Computed values

crystalline GaAs (F-43m) containing 6.25 Hg_Ga impurities per hundred Ga sites (1.4×10²¹ cm⁻³), periodically repeated neutral dopants, lattice constants fixed at the undoped r2SCAN values, no SOC by DFT-r2SCAN (remark: not checked against measurements) -> doping-induced shift of the lowest VBM-derived level -0.787 eV, share of the valence-band-edge spectral weight in the lowest split level 10 %, doping shift ΔEv of the second-lowest-energy component of the split VB edge 0.228 eV, weight of the second-lowest split VBM level in the spectral function 87 %
3C-SiC (F-43m) with S on 3.12% of the Si sites (1.5×10²¹ cm⁻³), periodic array of neutral dopants, at the undoped r2SCAN lattice, site symmetry 3m, no spin-orbit coupling by TASK on r²SCAN geometries (remark: not checked against measurements) -> doping-induced shift of the lowest VBM-derived level -0.069 eV, share of the valence-band-edge spectral weight in the lowest split level 64 %, doping shift ΔEv of the second-lowest-energy component of the split VB edge 0.149 eV, weight of the second-lowest split VBM level in the spectral function 27 %
Zn2SnO4 (P4122), with 25% of Sn replaced by Sb (3.1 × 10^21 cm^-3), periodically repeated neutral dopants, lattice constants fixed at the undoped r2SCAN values, no SOC by TASK on r²SCAN geometries (remark: not checked against measurements) -> doping-induced shift of the lowest VBM-derived level -0.225 eV, share of the valence-band-edge spectral weight in the lowest split level 20 %, doping shift ΔEv of the second-lowest-energy component of the split VB edge -0.054 eV, weight of the second-lowest split VBM level in the spectral function 46 %, shift of the third-lowest valence-band-edge sublevel upon doping 0.003 eV, spectral weight of the third-lowest level into which the valence band edge splits 33 %
Be-doped 4H-SiC (P6₃mc, 3.0×10²¹ cm⁻³, 6.25% of Si sites substituted), periodic supercell, dopant charge state q = 0, h site next to 4 C, undoped r2SCAN cell parameters, site point group 3m, SOC not included by DFT-r2SCAN (remark: not checked against measurements; another form is close in energy, and other methods may prefer it; its carriers are neither clearly free nor bound; the valence band edge is ill-defined) -> doping-induced energy shift of the lowest VBM sublevel, minority spin -0.239 eV, share of the valence-band-edge spectral weight in its lowest-energy split component (minority spin) 48 %, doping-induced shift of the second-lowest level of the split valence band edge (minority spin) 0.672 eV, spectral weight of the next-to-lowest minority-spin level formed by the splitting of the top of the valence band 49 %
diamond (Fd-3m) with Al on 1.56% of the C sites (2.8×10²¹ cm⁻³), periodic array of neutral dopants, at the undoped r2SCAN lattice, no spin-orbit coupling by HSE06 on r²SCAN geometries (remark: not checked against measurements; its carriers are neither clearly free nor bound; the valence band edge is ill-defined) -> doping-induced energy shift of the lowest VBM sublevel, minority spin -0.963 eV, share of the valence-band-edge spectral weight in its lowest-energy split component (minority spin) 36 %, doping-induced shift of the second-lowest level of the split valence band edge (minority spin) 0.835 eV, spectral weight of the next-to-lowest minority-spin level formed by the splitting of the top of the valence band 61 %
Se-doped 4H-SiC (P6₃mc, 3.0×10²¹ cm⁻³, 6.25% of Si sites substituted), periodic neutral impurity centers of C1h symmetry, pseudo-cubic site with a first shell of 4 C, pristine r2SCAN lattice vectors, non-SOC calculation by HSE06 on r²SCAN geometries (remark: not checked against measurements; another form is close in energy, and other methods may prefer it) -> doping-induced shift of the lowest VBM-derived level -0.096 eV, share of the valence-band-edge spectral weight in the lowest split level 44 %, doping shift ΔEv of the second-lowest-energy component of the split VB edge 0.025 eV, weight of the second-lowest split VBM level in the spectral function 39 %
Zn2SnO4 (P4122), with 6.25% of Zn replaced by Ta (1.5 × 10^21 cm^-3), neutral impurity under periodic boundary conditions, site surrounded by 6 O, site-symmetry group 1, cell held at the undoped r2SCAN lattice, without spin-orbit coupling by DFT-r2SCAN (remark: not checked against measurements; its carriers are neither clearly free nor bound) -> ΔE on doping, lowest split VBM level (majority spin) -0.370 eV, majority-spin spectral weight of the lowest VBM sublevel 9 %, doping-induced energy shift of the second-lowest VBM sublevel, majority spin -0.117 eV, majority-spin spectral weight of the second-lowest level of the split valence band edge 16 %, majority-spin shift on doping of the third-lowest sublevel of the split valence band edge -0.068 eV, spectral weight of the third-lowest level into which the valence band edge splits, majority spin 14 %
Pb-substituted 4H-SiC (P63mc, dopant concentration 7.6×10²⁰ cm⁻³, 1.56% of Si positions), periodic supercell, dopant charge state q = 0, h site next to 4 C, undoped r2SCAN cell parameters, site point group 3m, SOC not included by DFT-r2SCAN (remark: not checked against measurements; another form is close in energy, and other methods may prefer it) -> doping-induced shift of the lowest VBM-derived level -0.359 eV, share of the valence-band-edge spectral weight in the lowest split level 8 %, doping shift ΔEv of the second-lowest-energy component of the split VB edge 0.028 eV, weight of the second-lowest split VBM level in the spectral function 90 %
Zn2SnO4 (P4122), with 6.25% of Zn replaced by Ce (1.5 × 10^21 cm^-3), neutral impurity under periodic boundary conditions, site surrounded by 4 O, site-symmetry group 2, cell held at the undoped r2SCAN lattice, without spin-orbit coupling by LAK on r²SCAN geometries (remark: not checked against measurements) -> doping-induced energy shift of the lowest VBM sublevel, minority spin -0.168 eV, share of the valence-band-edge spectral weight in its lowest-energy split component (minority spin) 18 %, doping-induced shift of the second-lowest level of the split valence band edge (minority spin) -0.102 eV, spectral weight of the next-to-lowest minority-spin level formed by the splitting of the top of the valence band 17 %, minority-spin shift upon doping of the 3rd-lowest valence-band-edge sublevel -0.008 eV, share of the valence band edge spectral weight carried by its third-lowest sublevel, minority spin 55 %
2H-WS2 (P63/mmc) with Ti on 4.17% of the W sites (7.7×10²⁰ cm⁻³), bulk layered crystal, periodic array of neutral dopants, at the undoped r2SCAN+rVV10 lattice, no spin-orbit coupling by r²SCAN on r²SCAN+rVV10 geometries (remark: not checked against measurements; its carriers just fill a band of the ordered array, and might be free in a random alloy) -> doping-induced shift of the lowest VBM-derived level -0.739 eV, share of the valence-band-edge spectral weight in the lowest split level 9 %, doping shift ΔEv of the second-lowest-energy component of the split VB edge 0.158 eV, weight of the second-lowest split VBM level in the spectral function 89 %
α-Ga2O3 (R-3c) with a 3.12% In fraction on the Ga sublattice (1.3×10²¹ cm⁻³), periodically repeated neutral dopants, lattice constants fixed at the undoped r2SCAN values, no SOC by DFT-r2SCAN (remark: not checked against measurements) -> doping-induced shift of the lowest VBM-derived level -0.067 eV, share of the valence-band-edge spectral weight in the lowest split level 16 %, doping shift ΔEv of the second-lowest-energy component of the split VB edge 0.021 eV, weight of the second-lowest split VBM level in the spectral function 77 %
Ia-3 phase of In2O3 with niobium incorporated at 1.56% of its indium sites (4.8×10²⁰ dopants per cm³), neutral impurity under periodic boundary conditions, site surrounded by 6 O, site-symmetry group 2, cell held at the undoped r2SCAN lattice, without spin-orbit coupling by LAK on r²SCAN geometries (remark: not checked against measurements) -> doping-induced shift of the lowest VBM-derived level -0.197 eV, share of the valence-band-edge spectral weight in the lowest split level 20 %, doping shift ΔEv of the second-lowest-energy component of the split VB edge -0.001 eV, weight of the second-lowest split VBM level in the spectral function 75 %
MgZnO2 (Pmc2₁) containing 6.6×10²⁰ cm⁻³ Ge dopants on Mg sites (Ge occupancy of 3.12% of the Mg sites), ordered alloy, neutral dopants in a periodic supercell, undoped r2SCAN lattice parameters, without SOC by LAK on r²SCAN geometries (remark: not checked against measurements) -> doping-induced shift of the lowest VBM-derived level -0.188 eV, share of the valence-band-edge spectral weight in the lowest split level 14 %, doping shift ΔEv of the second-lowest-energy component of the split VB edge 0.006 eV, weight of the second-lowest split VBM level in the spectral function 68 %, shift of the third-lowest valence-band-edge sublevel upon doping 0.285 eV, spectral weight of the third-lowest level into which the valence band edge splits 9 %
crystalline InAs (F-43m) containing 6.25 Cl_As impurities per hundred As sites (1.1×10²¹ cm⁻³), periodic array of neutral dopants, at the undoped r2SCAN+rVV10 lattice, site symmetry mm2, no spin-orbit coupling by HSE06 on r²SCAN geometries (remark: not checked against measurements; the host is distorted throughout the cell) -> doping-induced shift of the lowest VBM-derived level -0.215 eV, share of the valence-band-edge spectral weight in the lowest split level 51 %, doping shift ΔEv of the second-lowest-energy component of the split VB edge 0.033 eV, weight of the second-lowest split VBM level in the spectral function 27 %
InGaZnO4:I (R3m) at a doping concentration of 7.7×10²⁰ cm⁻³ (1.56% of O replaced), Ga and Zn separated into different layers, periodic neutral dopants, 1Ga+3Zn neighbor site, undoped r2SCAN lattice parameters, w/o SOC by DFT-r2SCAN (remark: not checked against measurements) -> doping-induced shift of the lowest VBM-derived level -0.196 eV, share of the valence-band-edge spectral weight in the lowest split level 25 %, doping shift ΔEv of the second-lowest-energy component of the split VB edge 0.002 eV, weight of the second-lowest split VBM level in the spectral function 59 %
Zn2SnO4 (P4122), with 12.5% of Zn replaced by Mo (3.1 × 10^21 cm^-3), periodic supercell, dopant charge state q = 0, site next to 6 O, undoped r2SCAN cell parameters, SOC not included by TASK on r²SCAN geometries (remark: not checked against measurements; the valence band edge is ill-defined) -> doping-induced energy shift of the lowest VBM sublevel, minority spin -0.123 eV, share of the valence-band-edge spectral weight in its lowest-energy split component (minority spin) 48 %, doping-induced shift of the second-lowest level of the split valence band edge (minority spin) 0.020 eV, spectral weight of the next-to-lowest minority-spin level formed by the splitting of the top of the valence band 26 %
Te-doped AlN (P63mc, 6.25% of N sites substituted, 3.0×10²¹ cm⁻³), periodically repeated neutral dopants, lattice constants fixed at the undoped r2SCAN values, no SOC by TASK on r²SCAN geometries (remark: not checked against measurements; the structure may be peculiar to so small a cell) -> ΔE on doping, lowest split VBM level (majority spin) -0.945 eV, majority-spin spectral weight of the lowest VBM sublevel 33 %, doping-induced energy shift of the second-lowest VBM sublevel, majority spin 0.482 eV, majority-spin spectral weight of the second-lowest level of the split valence band edge 58 %
3C-SiC (F-43m) with Ti on 6.25% of the C sites (3.0×10²¹ cm⁻³), periodic array of neutral dopants, at the undoped r2SCAN lattice, site symmetry 3m, no spin-orbit coupling by HSE06 on r²SCAN geometries (remark: not checked against measurements; the valence band edge is ill-defined) -> doping-induced shift of the lowest VBM-derived level -0.531 eV, share of the valence-band-edge spectral weight in the lowest split level 38 %, doping shift ΔEv of the second-lowest-energy component of the split VB edge -0.477 eV, weight of the second-lowest split VBM level in the spectral function 22 %, shift of the third-lowest valence-band-edge sublevel upon doping 1.211 eV, spectral weight of the third-lowest level into which the valence band edge splits 24 %
GaAlAs2 (P-4m2) at a substitutional Si doping level of 1.4×10²¹/cm³ (6.25% of As positions), ordered alloy, neutral dopants in a periodic supercell, undoped r2SCAN lattice parameters, without SOC by HSE06 on r²SCAN geometries (remark: not checked against measurements) -> doping-induced shift of the lowest VBM-derived level 0.183 eV, share of the valence-band-edge spectral weight in the lowest split level 47 %, doping shift ΔEv of the second-lowest-energy component of the split VB edge 0.243 eV, weight of the second-lowest split VBM level in the spectral function 46 %
S-doped 4H-SiC (P6₃mc, 1.3×10²¹ cm⁻³, 2.78% of Si sites substituted), ordered neutral dopant array, h-type site with 4 carbon neighbours, undoped r2SCAN cell, mirror (m) site symmetry, no spin-orbit coupling by DFT-r2SCAN (remark: not checked against measurements; another form is close in energy, and other methods may prefer it) -> doping-induced shift of the lowest VBM-derived level -0.394 eV, share of the valence-band-edge spectral weight in the lowest split level 10 %, doping shift ΔEv of the second-lowest-energy component of the split VB edge -0.039 eV, weight of the second-lowest split VBM level in the spectral function 48 %, shift of the third-lowest valence-band-edge sublevel upon doping 0.185 eV, spectral weight of the third-lowest level into which the valence band edge splits 31 %
R3m InGaZnO4 with 11.1% of the In atoms replaced by P (1.4×10²¹ cm⁻³), layered Ga/Zn ordering, periodically repeated neutral impurities of Cs symmetry, r2SCAN lattice of the pure host crystal, spin-orbit coupling not included by TASK on r²SCAN geometries (remark: not checked against measurements; another form is close in energy, and other methods may prefer it) -> doping-induced shift of the lowest VBM-derived level -0.030 eV, share of the valence-band-edge spectral weight in the lowest split level 14 %, doping shift ΔEv of the second-lowest-energy component of the split VB edge 0.029 eV, weight of the second-lowest split VBM level in the spectral function 45 %, shift of the third-lowest valence-band-edge sublevel upon doping 0.082 eV, spectral weight of the third-lowest level into which the valence band edge splits 28 %
Be-doped 4H-SiC (P6₃mc, 3.0×10²¹ cm⁻³, 6.25% of C sites substituted), ordered array of neutral impurities on quasi-cubic (k) sites, 4 nearest-neighbor Si, pure host's r2SCAN lattice, local symmetry 3m, spin-orbit coupling neglected by TASK on r²SCAN geometries (remark: not checked against measurements; another form is close in energy, and other methods may prefer it; the valence band edge is ill-defined) -> ΔE on doping, lowest split VBM level (majority spin) -0.160 eV, majority-spin spectral weight of the lowest VBM sublevel 66 %, doping-induced energy shift of the second-lowest VBM sublevel, majority spin 2.258 eV, majority-spin spectral weight of the second-lowest level of the split valence band edge 22 %
germanium-doped GaP (F-43m) with a dopant concentration of 7.7×10²⁰ atoms/cm³ (3.12% of the phosphorus replaced), periodically repeated neutral dopants, lattice constants fixed at the undoped r2SCAN values, no SOC by TASK on r²SCAN geometries (remark: not checked against measurements) -> doping-induced shift of the lowest VBM-derived level -0.623 eV, share of the valence-band-edge spectral weight in the lowest split level 13 %, doping shift ΔEv of the second-lowest-energy component of the split VB edge 0.219 eV, weight of the second-lowest split VBM level in the spectral function 85 %
bulk Si (Fd-3m) containing Mg_Si defects at a site fraction of 0.781% (3.9×10²⁰ cm⁻³), periodically repeated neutral dopants, lattice constants fixed at the undoped r2SCAN values, no SOC by LAK on r²SCAN geometries (remark: not checked against measurements; its carriers are neither clearly free nor bound; the valence band edge is ill-defined) -> ΔE on doping, lowest split VBM level (majority spin) -0.277 eV, majority-spin spectral weight of the lowest VBM sublevel 33 %, doping-induced energy shift of the second-lowest VBM sublevel, majority spin 0.182 eV, majority-spin spectral weight of the second-lowest level of the split valence band edge 66 %